Calculated properties

H-precovered Mo(321) (10.8 H per nm²) with adsorbed MoO2I2, A = 1.11 nm²
functional: rev-vdW-DF2
remark: the layer rearranges into a higher form than its reference, and a lower one may exist; it may split as it lands
d_min(Mo_ads-Mo_surf): 2.56 Å
shortest adsorbate-to-substrate I–Mo bond distance: 2.85 Å
shortest adsorbate-to-substrate O–Mo bond distance: 2.00 Å
longest Mo–I bond in the adsorbed species: 2.85 Å
longest Mo–O bond in the adsorbed species: 2.04 Å